Calculated properties

- Yb3Ag2HgGe3 [Ima2, No. 46]: MS-PBEl (remark: doubtful: it includes the strain energy of another functional's geometry) relative energy E_rel (reference: Amm2 ordering) 4.091 meV per atom